Simulation summary

Within HSE06, As_In in CuAu-I InAlAs₂ (remark: further charges may be stable) is found to have a double donor level (+/2+) above E_v of 0.44 eV, a double donor level (+/2+) below E_c of 1.09 eV, a donor level (0/+) above E_v of 0.82 eV and a donor level (0/+) below E_c of 0.70 eV. As_Li in LiAsF₆ (space group R-3) (in the growth regime where the defect forms most readily) was studied in r2SCAN with HSE06 band edges (remark: further charges may be stable), where its formation energy E_f of the defect with charge +2 for a Fermi level at the top of the valence band equals -5.67 eV, its formation energy E_f of the defect with charge +1 for a Fermi level at the top of the valence band equals -0.71 eV, its formation energy E_f of the defect with charge 0 for a Fermi level at the top of the valence band equals 3.71 eV, its formation energy E_f of the defect with charge -1 for a Fermi level at the top of the valence band equals 9.77 eV and its formation energy E_f of the defect with charge -2 for a Fermi level at the top of the valence band equals 16.09 eV. Within r2SCAN+rVV10 with HSE06 band edges, N on Ge's site in In2GeSe (space group I-42d) (remark: further charges may be stable) is found to have a donor level (0/+) above E_v of 0.48 eV and a donor level (0/+) below E_c of 0.00 eV. The (001) surface plane of indium gallium nitride (In₃GaN₄) (space group Cm) (terminated by a half-occupied layer of In over In and N, from the bulk band edges) was studied in r2SCAN, where its EA equals 4.36 eV. Within r2SCAN, the (101) surface plane of strontium copper oxide (Sr₂CuO₃) (space group Immm) (terminated by Sr over O) (remark: The ionisation energy lies outside the usual range, so it may be wrong) is found to have a displacement of surface strontium atoms away from the middle of the slab of -0.20 angstrom. Oᵢ in lutetium titanium oxide (Lu₂Ti₄O₁₁) (space group C2/c) (in the growth regime where the defect forms most readily) was studied in r2SCAN with HSE06 band edges (remark: further charges may be stable), where its formation energy E_f of the defect with charge -2 for a Fermi level at the top of the valence band equals 7.85 eV. C on B's site in MgB7 (space group Imma) (site 8h at 0 0.14 0.38, in the growth that favours it most) was studied in r2SCAN with HSE06 band edges, where its formation energy E_f of the defect with charge +1 for a Fermi level at the top of the valence band equals -0.73 eV and its formation energy E_f of the defect with charge 0 for a Fermi level at the top of the valence band equals 1.39 eV. A Hᵢ-Zn_Al pair in 2H-AlN was studied in PBE0, where its binding energy (isolated defects minus complex) for (Zn_Al–Hᵢ)• from Zn_Al× + Hᵢ• equals 0.47 eV, its binding energy (isolated defects minus complex) for (Zn_Al–Hᵢ)× from Zn_Al′ + Hᵢ• equals 1.29 eV and its binding energy (isolated defects minus complex) for (Zn_Al–Hᵢ)′′ from Zn_Al′ + Hᵢ′ equals -0.40 eV. Within r2SCAN, a disordered solid solution of Ca₀.₆₃₁Ba₀.₃₆₉O (space group Fm-3m) is found to have an average volume per atom of 16.6 A^3/atom. Ga_Li in trigonal LiNbO₃ was studied in DD-RSH-CAM (remark: further charges may be stable), where its ZPL energy for hole capture by the +1 charge state equals 4.84 eV, its lattice relaxation energy for hole capture by the +1 charge state equals 0.85 eV, its ⟨ħω⟩ (h⁺ capture, initial q = +1) equals 95 meV, its lower-bound Huang-Rhys factor for capture of a hole by the defect with charge +1 equals 8.9, its classical nonradiative hole-trapping barrier (defect charge +1 before capture) equals 4.71 eV and its photoluminescence peak energy for radiative recombination of a valence-band hole with the defect in charge state +1 equals 4.00 eV. Within r2SCAN, rhodium dissolved at low concentration in ThSi2-type YSi₂ (remark: it replaces Si) is found to have an enthalpy of solution at saturation of -0.92 eV, a volume change of -3.9 Å³ per solute atom and a binding energy E_b of the most strongly bound adjacent solute–vacancy pair of -0.34 eV. The (01-15) surface of delafossite CuFeO2 (space group R-3m) (ending in half a plane of Cu over O) was studied in r2SCAN+U, where its γ_surf equals 1.22 J/m².